Calculated properties

LuAgOSe (space group Ibca) | r²SCAN+rVV10 | formation energy -2.13 eV per atom
Mg-Zn-Pb-Bi compound Mg₄ZnPbBi₂ (space group R3m, rhombohedral) | r2SCAN meta-GGA | formation energy -0.17 eV per atom
orthorhombic AgCsCl₂ | GGA-PBE | formation energy -1.26 eV per atom
cobalt chromium vanadium oxide (Co₂CrVO₈) (space group Cm, monoclinic) | r²SCAN+U | formation energy -1.68 eV per atom
GeAs₂ (space group Pbam, orthorhombic) | r²SCAN+rVV10 | formation energy -0.06 eV per atom
V₂O₃F (space group Imma, orthorhombic) | r²SCAN+U+rVV10 | formation energy -2.67 eV per atom
plutonium fluoride (PuF₄) (space group P-42₁c, tetragonal) | HSE06 hybrid DFT | formation energy -3.77 eV per atom; vs measured: PuF4 (C2/c): formation enthalpy = -414 kcal/mol, or -3.59 eV/atom (298 K)
zirconium iridium boride (Zr₂Ir₆B) (space group Fm-3m, cubic) | GGA-PBE | formation energy -0.82 eV per atom
U₇Yb₂O₃N₆ (space group I4/mmm, tetragonal) | r2SCAN meta-GGA | formation energy -1.98 eV per atom
indium aluminum phosphide (InAlP₂) (space group Cm, monoclinic) | r²SCANh | formation energy -0.58 eV per atom
Na2(OH)I (space group Pnma) | GGA-PBE | formation energy -1.30 eV per atom
LuTbCF₂ (space group P3m1, trigonal) | r2SCAN meta-GGA | formation energy -2.69 eV per atom
SrLa2ON2 (space group Immm) | HSE06 hybrid DFT | formation energy -1.81 eV per atom
YbRe2 (space group P63/mmc) | r2SCAN meta-GGA | formation energy -0.12 eV per atom
Ti2O (space group P-31m) | r2SCAN meta-GGA | formation energy -1.98 eV per atom
Rb2AgSbCl6 (space group Fm-3m) | r²SCAN+rVV10 | formation energy -1.52 eV per atom
bismuth titanium sulfide (BiTi₆S₈) (space group P-6, hexagonal) | r2SCAN meta-GGA | formation energy -1.45 eV per atom
potassium chromium oxide (KCr₃O₈) (space group C2/m, monoclinic) | r²SCAN+U | formation energy -1.95 eV per atom
Li-Sm-Zn compound Li₉Sm₃Zn₄ (space group P4/mmm, tetragonal) | GGA-PBEsol | formation energy -0.12 eV per atom
Ag2NiCl6 (space group C2/m) | r²SCAN+rVV10 | formation energy -0.73 eV per atom
Zr5Cd (space group P-62m) | r2SCAN meta-GGA | formation energy 0.00 eV per atom
Mg-Ti-Rh-Pd compound MgTi₂Rh₅Pd₄ (space group Pmm2, orthorhombic) | r2SCAN meta-GGA | formation energy -0.58 eV per atom
iron palladium chloride (FePdCl₆) (space group C2, monoclinic) | r²SCAN+U | formation energy -0.80 eV per atom
CsC₂N₃ (space group Ima2, orthorhombic) | r2SCAN meta-GGA | formation energy -0.10 eV per atom